Task: estimate the r2SCAN result for orthorhombic Li2In3Ge3 (Imm2).
Answer: density 5.20 g/cm³, energy above competing phases 37 meV/atom, cohesive energy 2.96 eV/atom and states at Fermi level 0.27 per eV per atom

Task: estimate the r2SCAN+rVV10 result for monoclinic ordered ZrTe0.25S2.75 (Pm).
Answer: density 4.00 g/cm³, energy above competing phases 81 meV/atom and cohesive energy 5.10 eV/atom

Q: What does r2SCAN give for monoclinic BiNbO4 (C2/c)?
A: The density is 7.68 g/cm³ and the cohesive energy is 5.61 eV/atom.
Experimentally, BiNbO4 (phase not stated) has a density of 7.297 g/cm³ (from XRD lattice parameters).

Task: estimate the r2SCAN result for orthorhombic LiUCo2B8 (Pmc2_1).
Answer: density 6.93 g/cm³, energy above competing phases 70 meV/atom, cohesive energy 5.83 eV/atom and states at Fermi level 0.20 per eV per atom

Task: estimate the r2SCAN result for rhombohedral V2NH (R-3m).
Answer: density 6.06 g/cm³, energy above competing phases -3 meV/atom, cohesive energy 4.97 eV/atom and states at Fermi level 0.42 per eV per atom

Q: What does r2SCAN give for YRu2Ge2 (I4/mmm)?
A: The density is 8.21 g/cm³, the energy above competing phases is -91 meV/atom, the cohesive energy is 5.60 eV/atom and the states at Fermi level is 0.44 per eV per atom.

Q: What does PBEsol give for cubic Ca3InO4 (Pm-3m)?
A: The density is 4.48 g/cm³, the energy above competing phases is 106 meV/atom and the states at Fermi level is 0.11 per eV per atom.

Task: estimate the r2SCAN result for MgAl3As3Te (Pmn21).
Answer: density 3.74 g/cm³, energy above competing phases 84 meV/atom and cohesive energy 3.57 eV/atom

Task: estimate the r2SCAN+rVV10 result for tetragonal CsZnBiSb (I4/mmm).
Answer: density 6.19 g/cm³, energy above competing phases 60 meV/atom, cohesive energy 2.27 eV/atom and states at Fermi level 0.32 per eV per atom

Task: estimate the r2SCAN result for tetragonal Hf2TiN3 (I4/mmm).
Answer: density 11.21 g/cm³, energy above competing phases 31 meV/atom, cohesive energy 7.19 eV/atom and states at Fermi level 0.34 per eV per atom

Task: estimate the r2SCAN+rVV10 result for rhombohedral AlGeSi2Te (R-3m).
Answer: density 3.83 g/cm³, energy above competing phases 14 meV/atom and cohesive energy 4.17 eV/atom

Task: estimate the r2SCAN+rVV10 result for cubic Ag3VS4 (P-43m).
Answer: density 4.02 g/cm³, energy above competing phases 58 meV/atom and cohesive energy 3.76 eV/atom

Q: What does r2SCAN give for rhombohedral BaHf(BO3)2 (R-3)?
A: The density is 5.53 g/cm³, the energy above competing phases is -34 meV/atom and the cohesive energy is 6.99 eV/atom.

Q: What does r2SCAN+U give for NiCr2O7 (Pnma)?
A: The density is 2.81 g/cm³ and the energy above competing phases is 21 meV/atom.

Q: What does r2SCAN give for triclinic Nb2ON2F (P-1)?
A: The density is 6.23 g/cm³, the energy above competing phases is 23 meV/atom, the cohesive energy is 6.38 eV/atom and the states at Fermi level is 0.29 per eV per atom.

Q: What does r2SCAN+rVV10 give for monoclinic NdHf3S6 (C2/m)?
A: The density is 6.54 g/cm³, the energy above competing phases is 37 meV/atom and the states at Fermi level is 0.41 per eV per atom.